Calculated properties

Q: What does PBE0-D3(BJ)/SMD//B3LYP-D4 give for Ge-O bond breaking by HF(aq) plus H3O⁺(aq) in SiGe modeled as a Ge(SiH3)3-OH cluster (associative reaction path, 1 M etchant as a preformed complex, 3 added explicit waters) (remark: this method missed its lab check; rough, as its top isn't a saddle)?
A: The ΔG‡ at 25 °C (maximum rise in G from the reactants or any prior minimum) is 36.9 kJ/mol and the common logarithm of the transition-state theory (TST) rate per bond per second with 1 molar pre-associated etchant at 25 °C is 6.3.

Task: estimate the LC-ωPBE-D3(BJ)/SMD//B3LYP-D4 result for In–Sb bond cleavage in In(OH)2(H2O)-SbH2 (a cluster model of InSb) by HBr in aqueous solution (etchant conc. 1 M, its parts pre-associated, 3 added explicit waters, alternate to the lowest path located, metal takes up the entering group first) (remark: this method missed its lab check; the metal has fewer neighbors than in many solids, so may react far more easily than its film; the metal may hold too few waters; ωB97M-V's barriers on metals are below measured ones).
Answer: ΔG‡ at 25 °C (maximum rise in G from the reactants or any prior minimum) 134.3 kJ/mol

Q: What does LC-ωPBE-D3(BJ)/SMD//B3LYP-D4 give for Si–O bond cleavage in the low-k organosilicate cluster model Si(OSiH3)(CH3)2–OSiH3 by HF with H3PO4 in aqueous solution (alternative to the most favorable pathway found, direct with no intermediate adduct, 3 additional explicit H₂O, 1 M preformed etchant complex) (remark: this method missed its lab check)?
A: The ΔG‡ at 25 °C (maximum rise in G from the reactants or any prior minimum) is 86.9 kJ/mol.

Task: estimate the ωB97M-V/C-PCM//B3LYP-D4 result for the aqueous cleavage of the Ge-H bond of GeH3-H by F⁻ with NH4⁺ (3 further explicit waters, etchant at 1 mol/L, its parts already together, direct path with no adduct) (remark: this method missed its lab check; ωB97M-V's barriers for Ge and SiGe are far above those from measured etch rates).
Answer: ΔG‡ at 25 °C (maximum rise in G from the reactants or any prior minimum) 149.3 kJ/mol and common logarithm of the transition-state theory (TST) rate per bond per second with 1 molar pre-associated etchant at 25 °C -13.4

Q: What does ωB97M-V/C-PCM//B3LYP-D4 give for W–O bond cleavage in WO2(OH)-OWO2OH (a cluster model of WO3) by HCl in aqueous solution (reactants plus 3 explicit H2O, preformed etchant complex conc. 1 M, incoming group attaches to the metal first) (remark: this method missed its lab check; the metal has fewer neighbors than in many solids, so may react far more easily than its film; the metal may hold too few waters; ωB97M-V's barriers on metals are below measured ones; forms with a further bridge, which can be much lower, were left out)?
A: The ΔG‡ at 25 °C (maximum rise in G from the reactants or any prior minimum) is 50.7 kJ/mol and the common logarithm of the transition-state theory (TST) rate per bond per second with 1 molar pre-associated etchant at 25 °C is 3.9.

Q: What does PBE0-D3(BJ)/SMD//B3LYP-D4 give for the P-O bond-breaking step in PSG wet etching by aqueous H3PO4 (cluster model PO(OH)2-OPO(OH)2) (3 further explicit waters, etchant at 1 mol/L, a second alternative to the lowest path found, dissociative path) (remark: this method missed its lab check; rough, as a constrained structure stands in for a saddle)?
A: The ΔG‡ at 25 °C (maximum rise in G from the reactants or any prior minimum) is 125.8 kJ/mol.

Q: What does ωB97M-V/C-PCM//B3LYP-D4 give for the aqueous cleavage of the Si-O bond of Si(OH)3-OPO(OH)2 (a cluster model of phosphosilicate glass) by water (helped by H3PO4) (3 further explicit waters, etchant at 1 mol/L, associative path) (remark: this method missed its lab check)?
A: The ΔG‡ at 25 °C (maximum rise in G from the reactants or any prior minimum) is 58.7 kJ/mol and the log10(k_Eyring/s⁻¹) per bond at 25 °C with 1 mol/L etchant is 2.5.

Task: estimate the ωB97M-V/SMD//B3LYP-D4 result for the aqueous cleavage of the Si-O bond of Si(OH)2-O in the ring Si(OH)2O(SiH2O)2 (a cluster model of strained SiO2) by HF with H3PO4 (associative reaction path, 1 M etchant as a preformed complex, 3 added explicit waters) (remark: this method missed its lab check).
Answer: ΔG‡ at 25 °C (maximum rise in G from the reactants or any prior minimum) 52.4 kJ/mol and common logarithm of the transition-state theory (TST) rate per bond per second with 1 molar pre-associated etchant at 25 °C 3.6

Q: What does LC-ωPBE-D3(BJ)/SMD//B3LYP-D4 give for the aqueous cleavage of the Si-Si bond of SiH(SiH3)2-SiH3 (a cluster model of silicon) by HF (4 further explicit waters, etchant at 1 mol/L, associative path) (remark: this method missed its lab check)?
A: The ΔG‡ at 25 °C (maximum rise in G from the reactants or any prior minimum) is 134.5 kJ/mol and the log10(k_Eyring/s⁻¹) per bond at 25 °C with 1 mol/L etchant is -10.8.

Q: What does LC-ωPBE-D3(BJ)/SMD//B3LYP-D4 give for H3O⁺-mediated Ge–Si bond hydrolysis in GeH3–SiH3 (SiGe cluster model) in aqueous solution (+3 explicit H2O, [etchant] = 1 mol/L, alternative to the lowest-barrier path, dissociative) (remark: this method missed its lab check; rough, as a constrained structure stands in for a saddle; ωB97M-V's barriers for Ge and SiGe are far above those from measured etch rates)?
A: The ΔG‡ at 25 °C (maximum rise in G from the reactants or any prior minimum) is 212.7 kJ/mol.

Q: What does r2SCAN-D4/SMD//B3LYP-D4 give for Si–O bond cleavage in SiF3-OSi(OH)3 (a cluster model of SiO2) by H3PO4 in aqueous solution (2 additional explicit H₂O, etchant at 1 mol L⁻¹, associative reaction path) (remark: this method missed its lab check; a lower path may exist)?
A: The ΔG‡ at 25 °C (maximum rise in G from the reactants or any prior minimum) is 43.3 kJ/mol and the log10(k_Eyring/s⁻¹) per bond at 25 °C with 1 mol/L etchant is 5.2.

Task: estimate the LC-ωPBE-D3(BJ)/SMD//B3LYP-D4 result for the aqueous oxidation of the Si-Si bond of Si(OH)3-Si(SiH3)3 (a cluster model of silicon) by peracetic acid (3 further explicit waters, etchant at 1 mol/L, multistep oxidation) (remark: this method missed its lab check).
Answer: ΔG‡ at 25 °C (maximum rise in G from the reactants or any prior minimum) 84.3 kJ/mol and log10(k_Eyring/s⁻¹) per bond at 25 °C with 1 mol/L etchant -2.0

Task: estimate the PBE0-D3(BJ)/SMD//B3LYP-D4 result for the aqueous cleavage of the Ge-Ge bond of Ge(OH)F2-GeH3 (a cluster model of germanium) by F⁻ (3 further explicit waters, etchant at 1 mol/L, associative path) (remark: this method missed its lab check; B3LYP-D4 and ωB97M-V disagree, so the saddle may be misplaced; ωB97M-V's barriers for Ge and SiGe are far above those from measured etch rates).
Answer: ΔG‡ at 25 °C (maximum rise in G from the reactants or any prior minimum) 142.6 kJ/mol and log10(k_Eyring/s⁻¹) per bond at 25 °C with 1 mol/L etchant -12.2

Task: estimate the ωB97M-V/SMD//B3LYP-D4 result for the aqueous cleavage of the Ge-O bond of Ge(GeH3)2(OH)-OGeH3 (a cluster model of germanium's native oxide) by HF (3 further explicit waters, etchant at 1 mol/L, associative path) (remark: this method missed its lab check).
Answer: ΔG‡ at 25 °C (maximum rise in G from the reactants or any prior minimum) 50.2 kJ/mol, log10(k_Eyring/s⁻¹) per bond at 25 °C with 1 mol/L etchant 4.0 and Eyring log(k2/M⁻¹ s⁻¹) per bond at 25 °C and infinite dilution 4.0

Task: estimate the ωB97M-V/SMD//B3LYP-D4 result for the aqueous oxidation of the Ge-Si bond of GeH2(SiH3)-SiH3 (a cluster model of SiGe) by H2O2 (6 further explicit waters, etchant at 1 mol/L, multistep oxidation) (remark: this method missed its lab check; a lower path may exist; ωB97M-V's barriers for Ge and SiGe are far above those from measured etch rates).
Answer: ΔG‡ at 25 °C (maximum rise in G from the reactants or any prior minimum) 124.8 kJ/mol, log10(k_Eyring/s⁻¹) per bond at 25 °C with 1 mol/L etchant -9.1 and Eyring log(k2/M⁻¹ s⁻¹) per bond at 25 °C and infinite dilution -9.1

Task: estimate the ωB97M-V/C-PCM//B3LYP-D4 result for the aqueous oxidation of the Si-H bond of Si(OH)3-H by peracetic acid with HF (explicit solvation +3 H2O, 1 M etchant, components pre-bound, alternative to the lowest path located, stepwise oxidation) (remark: this method missed its lab check).
Answer: ΔG‡ at 25 °C (maximum rise in G from the reactants or any prior minimum) 112.0 kJ/mol

Task: estimate the LC-ωPBE-D3(BJ)/SMD//B3LYP-D4 result for the reaction in which H2O2 in water oxidizes the cadmium–selenium bond of the CdSe model cluster Cd(OH)(H2O)2-SeH (pathway other than the lowest located, oxidation via two or more elementary steps, 3 additional waters treated explicitly, 1 molar etchant) (remark: this method missed its lab check; the vibrations don't confirm a saddle; the metal has fewer neighbors than in many solids, so may react far more easily than its film; the metal may hold too few waters; ωB97M-V's barriers on metals are below measured ones).
Answer: ΔG‡ at 25 °C (maximum rise in G from the reactants or any prior minimum) 149.5 kJ/mol

Task: estimate the ωB97M-V/SMD//B3LYP-D4 result for the Ge-Ge bond oxidation of Ge(OH)3-GeH3 (germanium cluster model) by H2O2 with NH3 in aqueous solution (3 additional explicit water molecules, 1 M preassociated etchant, stepwise oxidation) (remark: this method missed its lab check; probably too high, as this functional overestimates saddles with a long O-O bond; ωB97M-V's barriers for Ge and SiGe are far above those from measured etch rates).
Answer: ΔG‡ at 25 °C (maximum rise in G from the reactants or any prior minimum) 105.0 kJ/mol and common logarithm of the transition-state theory (TST) rate per bond per second with 1 molar pre-associated etchant at 25 °C -5.6

Task: estimate the DLPNO-CCSD(T)/CBS//B3LYP-D4 plus ωB97M-V/SMD solvation result for F⁻-mediated splitting of Si(OSiH3)F2-OSiH3 (SiO2 model cluster) at its Si–O bond under aqueous conditions (2 additional explicit H₂O, etchant at 1 mol L⁻¹, associative reaction path) (remark: this method missed its lab check).
Answer: ΔG‡ at 25 °C (maximum rise in G from the reactants or any prior minimum) 76.9 kJ/mol and log10(k_Eyring/s⁻¹) per bond at 25 °C with 1 mol/L etchant -0.7

Q: What does DLPNO-CCSD(T)/CBS//B3LYP-D4 plus ωB97M-V/SMD solvation give for Si-Si oxidation in SiF3-SiH3 (Si cluster model) by aqueous H2O2 + HCl (3 additional explicit water molecules, 1 M preassociated etchant, stepwise oxidation) (remark: this method missed its lab check)?
A: The ΔG‡ at 25 °C (maximum rise in G from the reactants or any prior minimum) is 67.1 kJ/mol and the common logarithm of the transition-state theory (TST) rate per bond per second with 1 molar pre-associated etchant at 25 °C is 1.0.

Q: What does ωB97M-V/SMD//B3LYP-D4 give for HF2⁻ attack on Si(SiH3)3-H (a cluster representing silicon) with Si–H cleavage in water (6 additional explicit H₂O, etchant at 1 mol L⁻¹, alternative pathway (direct, no adduct) rather than the lowest found) (remark: this method missed its lab check)?
A: The ΔG‡ at 25 °C (maximum rise in G from the reactants or any prior minimum) is 106.7 kJ/mol.

Q: What does r2SCAN-D4/SMD//B3LYP-D4 give for Sn–N bond cleavage in Sn(OH)3-NHSn(OH)3 (a cluster model of the oxidized tin nitride surface) by F⁻ in aqueous solution (microsolvated by 3 extra waters, 1 mol/L etchant, metal binds the entering ligand first) (remark: this method missed its lab check; the metal has fewer neighbors than in many solids, so may react far more easily than its film; the metal may hold too few waters; ωB97M-V's barriers on metals are below measured ones; forms with a further bridge, which can be much lower, were left out)?
A: The ΔG‡ at 25 °C (maximum rise in G from the reactants or any prior minimum) is 68.7 kJ/mol and the log10(k_Eyring/s⁻¹) per bond at 25 °C with 1 mol/L etchant is 0.8.

Task: estimate the PBE0-D3(BJ)/SMD//B3LYP-D4 result for F⁻-mediated splitting of Ge(OGeH3)2(OH)-OGeH3 (GeO2 model cluster) at its Ge–O bond under aqueous conditions (3 additional explicit H₂O, etchant at 1 mol L⁻¹, alternative pathway (associative) rather than the lowest found) (remark: this method missed its lab check).
Answer: ΔG‡ at 25 °C (maximum rise in G from the reactants or any prior minimum) 77.4 kJ/mol

Task: estimate the ωB97M-V/SMD//B3LYP-D4 result for the HF2⁻-induced splitting of the Si–N bond of the water-solvated silicon nitride cluster Si(NH2)2F-NHSiH3 (6 additional explicit H₂O, etchant at 1 mol L⁻¹, associative reaction path) (remark: this method missed its lab check; probably overstates the barrier, as another protonated group would leave first; another path, with a much lower barrier, may be taken instead; ωB97M-V's Si-N barriers are far below those from measured etch rates).
Answer: Gibbs free energy barrier at 25 °C (largest rise from the reactants or any preceding minimum, including off-path minima) 58.2 kJ/mol